Calculated properties

## oxygen-vacancy–fluorine complex near the interface of an amorphous Al₂O₃ film on amorphous SiO₂, 1.7 Å into the amorphous SiO2 from interface 1
r2SCAN meta-GGA results
remark: one site in one model; includes a wider rearrangement of the stack; the same calculation in HSE06 missed its lab check
defect level (+1/-1) above EV of a-Al₂O₃: 3.74 eV